First-principles data

According to RPBE//r²SCAN+rVV10, the etch step (*Si)2(*SiF)SiF + F2(g) → (*Si)(*SiF)SiF2 + *SiF (F2 breaking the Si-Si back bond; biaxially strained by +2%) on Si(100)-(2×1), with one F on each dimer atom (1.23 nm² cell) (remark: not checked against measurements) has a product energy relative to the separated reactants of -6.25 eV.
At the B2GP-PLYP-D3(BJ)//ωB97X-D3(BJ) level, the reaction CHI3(g) + e⁻ → CHI2⁺(g) + I(g) + 2e⁻ (remark: this method's mean absolute error is over its lab check's limit) shows a thermodynamic threshold (T = 0 K) of 9.61 eV.
According to scalar-relativistic Hartree-Fock, the B–Pb pair (neutral atoms, isolated) (state: lowest found, energy reference: free atoms) (remark: not checked against measurements) has an interaction energy at a separation of 0.5 Å of 696.2 eV, an interaction energy at a separation of 0.6 Å of 402.0 eV and an interaction energy at a separation of 0.7 Å of 237.6 eV.
According to HSE06-D3(BJ)//r²SCAN+rVV10, the etch step (*O)3SiF + FNO(g) → (*O)2SiF2 + *ONO (FNO breaking the Si-O back bond) on amorphous SiO2 surface bearing 4.1 OH per square nanometer (Si site with initial bond lengths Si-F 1.58 Å and Si-O 1.60, 1.61, 1.63 Å, breaking the 1.60 Å bond, 1.45 nm² cell) (remark: r2SCAN+rVV10 missed its lab check on barriers; a lower path may exist; one patch of a glass that a learned potential made; one site of one small amorphous model; the reference surface relaxed to a lower form; the surface is metastable, as it has a lower form) has an intrinsic activation barrier (referenced to the adsorbed reactants) of 0.60 eV, an E(TS) − E(separated reactants) of 0.23 eV, a reverse activation energy of 0.09 eV and an overall reaction barrier, taken as the greatest climb from any state to one after it of 0.60 eV.
According to harmonic transition-state theory on rev-vdW-DF2, the reaction Ti(N(CH3)2)2* → Ti(N(CH3)2)* + N(CH3)2* on Si/Ti-terminated C54-TiSi2(131) (axes a < b < c) (remark: this method missed its lab check on barriers) has a log10 of the forward rate coefficient in s⁻¹ at 200 °C of -5.3, a log10 of the forward rate coefficient in s⁻¹ at 300 °C of -2.1, a log10 of the forward rate coefficient in s⁻¹ at 400 °C of 0.1 and a log10 of the reverse rate constant in s⁻¹ at 300 °C, per site at unit coverages of 6.4.
At the transition-state theory on rev-vdW-DF2//r²SCAN+rVV10 level, the reaction N-H* + MoO2Cl2 → N-MoO2Cl* + HCl at a full inhibitor layer of 2,2,6,6-tetramethyl-3,5-heptanedione (enol) (bound by Hthd + NH2* → C11H19O2* + NH3; 1.7 per nm²) on amorphous Si3N4 with 4.3 NH2 and 4.3 NH per nm² (1.16 nm² cell, gas at 10 Pa) (remark: not checked against measurements; from a constrained structure, not a true saddle; its edge-sharing tetrahedra may be unusually reactive; one patch of a glass that a learned potential made; the slab has a lower form; with estimated vibrations) shows a kB T² d ln k/dT for the reaction from the adsorbed state at 400 °C of 1.74 eV, a log k (base 10, k in s⁻¹) for the surface reaction from the adsorbed state at 400 °C of -0.7 and a log10 of the reaction probability per impingement at T = 400 °C of -15.5.
At the r²SCAN with HSE06 band edges level, a Mo interstitial defect in rhombohedral aluminum fluoride (remark: a lower state may be missing; less sure for a partly filled d or f shell; an unsure finite-size correction; the host's gap may be too narrow) shows a (+3/+2) defect level above the top of the valence band of 4.25 eV, a (+3/+2) defect level below the bottom of the conduction band of 6.27 eV, a (+2/+1) defect level above the top of the valence band of 6.37 eV and a (+2/+1) defect level below the bottom of the conduction band of 4.14 eV.
According to transition-state theory on optB88-vdW//r²SCAN+rVV10, the reaction Ru(EtCp)2 → Ru(EtCp)* + EtCp* (Ru(EtCp)2 = bis(ethylcyclopentadienyl)ruthenium) at a full inhibitor layer of pyridine (bound by pyridine → C5H4N* + ½ H2; 4.7 per nm²), less one molecule per cell, on bare W(110) (1.48 nm² cell, gas at 10 Pa) (remark: not checked against measurements; a spectator ligand has slipped on or left its metal; from a constrained structure, not a true saddle; the inhibitors move aside, over an unknown barrier; the true top may be higher; with estimated vibrations) has a log k (base 10, k in s⁻¹) for the surface reaction from the adsorbed state at 250 °C of -15.2.
At the LAK ΔSCF on r²SCAN geometries level, a Zn atom (neighbours O at 1.94, 1.98, 1.99 and 2.44 Å; H at 1.78 Å; nearest metal Ga at 2.92 Å; 1.78 Å from the defect) at an O vacancy holding two H (charge 0; as two H on metals; the missing O was bonded to 2 In and 1 Zn; nearest metals In at 2.1 Å, In at 2.5 Å, Zn at 2.5 Å, Zn at 2.6 Å and Zn at 3.7 Å) in InGaZnO4 in a low-density amorphous state at 4.75 g/cm³ (remark: not checked against measurements; a learned potential made the glass) shows a Zn 2p chemical shift in binding energy, referenced to the average of all Zn sites in the defect-free film of 0.46 eV.
At the DFT (r2SCAN) level, (10-12)[1-210] STGB in hcp Os shows a largest interstitial site radius, taken to the nearest atomic centre rather than the atom's surface of 1.91 Å.
At the HSE06 ΔSCF on r²SCAN+rVV10 geometries level, a C atom (in C7H9Ru; bonded to 2 H and 2 C) of the adsorbed product of the step O-H* + Ru(EtCp)(dmpd) → O-Ru(EtCp)* + Hdmpd (dmpd = 2,4-dimethylpentadienyl) on hydroxylated m-HfO2(-111) with terminal and bridging OH coverages of 2.3 and 2.3 nm⁻² (adsorbed at a surface density of 0.76 × 10¹⁴ per cm²) (remark: its lab check passed, but had no case like this; the product may have lower forms) shows a C 1s core-level binding energy (CLBE, from the surface's pre-adsorption vacuum level, aligned to one measured peak) of 290.33 eV.
At the scalar-relativistic r²SCAN level, the Na–Fe pair (neutral atoms, isolated) (lowest-energy spin-unrestricted solution found) shows a ⟨S²⟩ at 1 Å of 0.80, a ⟨S²⟩ at 1.1 Å of 0.78, a ⟨S²⟩ at 1.2 Å of 0.77, a ⟨S²⟩ at 1.3 Å of 0.79, a ⟨S²⟩ at 1.4 Å of 3.87 and a ⟨S²⟩ at 1.5 Å of 3.89.
At the ωB97M-V//ωB97X-D3(BJ) level, gas-phase fragmentation of the SeOF3⁻ anion to SeF3⁻ and atomic oxygen (remark: not checked against measurements) shows a ΔE of dissociation at 0 K of 4.53 eV.
At the HSE06 on r²SCAN+rVV10 geometries level, a free-standing (112) film of 6 cation layers cut from anatase (I41/amd) TiO2 (with 2 H2O taken up on each face per 29 Å² cell) (remark: not checked against measurements; sensitive to the arrangement of H) shows an unsigned vacuum potential jump ΔV_vac between opposite faces of 0.01 eV and a change in ionization potential relative to the bare film (from the bulk VBM, averaged over both surfaces) of -1.64 eV.
According to HSEsol, the complex formed by a missing Ge atom and As on the Ge site in rutile germanium dioxide (P4_2/mnm) (global-minimum configuration found for each charge state) (remark: the supercell may bias an open shell's anisotropy; not checked against measurements) has a lowest principal value of the elastic dipole tensor for q = -2, EF = E_VBM (positive = expansive) of -0.2 eV, a middle principal elastic dipole moment at charge -2, Fermi level at VBM (sign convention: positive expands the crystal) of 8.0 eV and a largest principal value of the elastic dipole tensor in charge state -2 with the Fermi level at the VBM (positive for lattice expansion) of 9.1 eV.
At the optB86b-vdW level, a 3-layer stack of InSe in AbbA BccB CbbC stacking (sites labeled bottom to top, uppercase for anions and lowercase for cations) (remark: not checked against measurements) shows a valence band edge Ev relative to the vacuum above the top surface of -5.696 eV and a conduction band minimum relative to the top vacuum level of -4.885 eV.